DFT results

Compound & Space group & Functional & Theoretical E_gap [eV] \\
\hline
La₂OSe₂ & P2₁/c & DFT-HSE06 & 3.0 \\